Computed values

Cl replacing Si at the Σ3 (112)[1-10] symmetrical tilt grain boundary in C1 CoSi2, substituting on the most open Si site, one solute atom per 1.04 nm² | r²SCAN (remark: not checked against measurements) | solute binding energy relative to a substitutional site in bulk CoSi2, negative if bound -1.17 eV